First-principles data

compound  space group  system  theory  remark  ΔEf [eV]
ordered PbS0.75Te0.25  Pm  neutral Te-on-S antisite (site 1 of 3), 32-atom host supercell, chemical potentials taken from the elemental phases  SCAN  doubtful: it includes the strain energy of another functional's geometry  0.47
Mg5Ni  P-62m  neutral Mg vacancy (next to 9 Mg and 3 Ni), Ni-rich limit, 36-atom supercell  DFT (LDA)  doubtful: it includes the strain energy of another functional's geometry  1.13
Bi2AsSe  R-3m  neutral Bi vacancy, 28-atom host supercell, chemical potentials taken from the elemental phases  DFT-r2SCAN  -  -0.66
ordered In0.875Ga0.125As0.625Sb0.375  R3m  neutral Ga-on-In antisite (site 1 of 7), 48-atom host supercell, chemical potentials taken from the elemental phases  DFT-PBEsol  doubtful: it relaxed to a cell whose proportions differ from the given one's by over 8%  0.02